m-ZrO₂, substitutional Sc on the Zr site complexed with an O-site vacancy, S = 1/2 center of charge 0 and roughly C1 symmetry, on the O site coordinated by 3 Zr at 2.09 Å on average / DD-PBE0 on HSE06 geometries / N↑ − N↓ summed over all O atoms: 0.30 electrons / N↑ − N↓ summed over all Sc atoms: 0.12 electrons / N↑ − N↓ summed over all Zr atoms: 0.57 electrons
rutile SnO2 (P42/mnm), Tc on Sn's site, charge +2, spin 1/2, about D2h symmetry / r2SCAN on HSE06 geometries / N↑ − N↓ summed over all O atoms: 0.12 electrons / N↑ − N↓ summed over all Sn atoms: 0.06 electrons / N↑ − N↓ summed over all Tc atoms: 0.82 electrons
wurtzite ZnO (P6₃mc), substitutional Te on the O site, defect charge +1, electron spin 1/2, point symmetry ~C1 / HSE / N↑ − N↓ summed over all O atoms: 0.34 electrons / N↑ − N↓ summed over all Te atoms: 0.52 electrons / N↑ − N↓ summed over all Zn atoms: 0.14 electrons
tetragonal SrTiO3 (I4/mcm), Rh on Ti's site, charge +1, spin 1, about C1 symmetry / HSE (remark: some of the distortion may be the host's own) / N↑ − N↓ summed over all O atoms: 0.86 electrons / N↑ − N↓ summed over all Rh atoms: 1.15 electrons / N↑ − N↓ summed over all Sr atoms: 0.01 electrons / N↑ − N↓ summed over all Ti atoms: -0.02 electrons
rutile (TiO₂), substitutional Ru on the Ti site, q = +2, S = 1, approximate C2 symmetry / r2SCAN on HSE06 geometries / N↑ − N↓ summed over all O atoms: 0.62 electrons / N↑ − N↓ summed over all Ru atoms: 1.31 electrons / N↑ − N↓ summed over all Ti atoms: 0.07 electrons